At the HLE17 level, Ga2BeTe4 (space group I-4) shows a mh* (harmonic average over directions) of 0.328 m_0. According to evGW0@r2SCAN, PbSbAsO6 (space group P312) has a computed band-gap energy of 4.5 eV. At the PBEsol level, TlPdSr (space group P-62m) shows a lowest zone-center optical phonon frequency (negative if imaginary) of 56.66 cm^-1. At the LDA level, AlAuBaH6 (space group F-43m) shows a N(E) within ~0.2 eV of EF of 0.127 states/eV per atom. At the MGGAC level, Co2FeMnGe2 (space group Pmc21) shows a net magnetization of 1.2 Bohr magnetons per atom. According to rVV10, C6F8O4 (space group P-1) (uniaxial strain ε = +3% along [100]) has a mean atomic volume of 12 Å³ per atom. At the r²SCAN level, G-phase Al12Mn (uniaxial strain ε = -1.5% along [111]) shows a unit-cell edge length a of 7.384 Å, a crystal density of 3.125 g/cm3, an average nearest-neighbour interatomic distance of 2.633 Å, a shortest bond length from Al to its first coordination sphere of 2.620 Å, a maximum first-shell Al–neighbour separation r_max of 2.881 Å and a mean lateral strain ε_lat of 0.300 %. When unstrained Al12Mn (1/0 cubic approximant, Im-3) is measured, a = 7.5 Å. At the r2SCAN+rVV10 level, ZrTi2Se2Te4 (space group P3m1) ((0001) in-plane biaxial strain of -1.6%) shows a N(E) within ~0.2 eV of EF of 0.488 states/eV per atom, a strain energy per atom of 4.944 meV atom⁻¹ and a mean biaxial stress (tension positive) of -1.829 GPa.